DFT results

crystal & case & functional & remark & electric displacement D at the film center [μC cm⁻²] \\
\hline
wurtzite-phase Ga$_{0.67}$Sc$_{0.33}$N (0001) layer between two grounded V-terminated VN (111) contacts & 8 cation planes thick, ordered alloy with zigzag chains of the rarer cation, rock-salt VN strained to fit the film, single domain & r²SCAN+rVV10 & not checked against measurements; an interface reacted; rough, as the potential in the film isn't linear & 117.3 \\